DFT results

Calculations on AgNCO (P21/m) with HSE06+D3 yield an electron effective mass m* of 1.66 mₑ.
Calculations on Hf6CuGa2 (P-62m) with DFT (r2SCAN) yield an E_form of -0.3 eV/atom.
With DFT (LDA), we obtain for UIr2Si2 (P4/nmm) (remark: not the ground state) an E_form of -0.7 eV/atom.
Calculations on WTeO6 (No. 65) ((100) biaxial strain, ε = +0.8%) with DFT (r2SCAN) yield a theoretical band gap of 1.5 eV.
With PET-MAD-S 1.6 (machine-learned potential), we obtain for In3AlP2Sb2 (No. 6) a bulk modulus B0 of 54 GPa.
With r²SCANh, we obtain for Al6P3AsSb2 (No. 156) (at the lattice parameters of Ga6P3AsSb2) a theoretical minimum direct band gap of 1.496 eV.
Calculations on Li2InNiF8 (No. 65) with DFT (LDA) yield a magnetization M of 0.1 μ_B/atom.
With DFT-PBEsol, we obtain for CuAu-ordered InGaP2 (No. 115) (remark: doubtful) an average high-frequency dielectric constant of 11.37 and an isotropically averaged refractive index n(λ → ∞) of 3.372.
Calculations on WNi3 (No. 194) ((11-20) biaxial strain, ε = +3.6%) with DFT (LDA) yield a theoretical band gap of 0.0 eV.
With PET-OMat-S (machine-learned potential), we obtain for Rh2VAl (Fm-3m) an E_form of -0.6 eV/atom.
With DFT (r2SCAN), we obtain for V3Re3Sb2 (R32) a theoretical density of 13.00 g/cc, an average nearest-neighbor distance of 2.548 Å, a cell length a of 7.014 Å, a lattice parameter c of 8.586 Å and a Re-site bond length averaged over the 14 nearest neighbours of 2.884 Å.
As measured, GeTe (R3m) at ambient pressure has a bulk modulus of 49.9 GPa. With DFT (LDA), we obtain for cubic GeTe (No. 225) (at 2 GPa) a bulk modulus B0 of 68 GPa.
With DFT (r2SCAN), we obtain for Nb8CuNi3Ga12 (R-3m) an electronic density of states near the Fermi level (within about 0.4 eV) of 0.431 states/eV per atom.
Calculations on V7Mo2 (No. 12) (at 2 GPa) with DFT (LDA) yield an electronic density of states near the Fermi level (within about 0.2 eV) of 1.351 states/eV per atom.
Calculations on CoGa2O6 (No. 58) (ferromagnetically ordered) with DFT (r2SCAN) yield an average volume per atom of 10 Å^3/atom.
Calculations on Hf2TaS2Se4 (No. 156) (uniaxial strain ε = +1.6% along [0001]) with r²SCAN+rVV10 yield a mean transverse strain ε_trans of -0.079 %.